Calculations on a Ga substitutional on Zn (8-fold site) in Ir2AuZn3 (C2/m) (1 in 12) with r²SCAN yield a mean density of states in a window of roughly ±0.4 eV centred on EF of 0.200 states/eV per atom. Calculations on Ti3MoSi4 (Pmmm) with rMS-RPBEl yield a mean density of states in a window of roughly ±0.4 eV centred on EF of 0.585 states/eV per atom. Calculations on an In substitutional on Ga in Ti2GaN MAX phase (1 in 8) with GAM yield a mean density of states in a window of roughly ±0.4 eV centred on EF of 0.452 states/eV per atom. With r²SCAN, we obtain for CaCu2Zn3 (P6/mmm) a mean density of states in a window of roughly ±0.4 eV centred on EF of 0.419 states/eV per atom.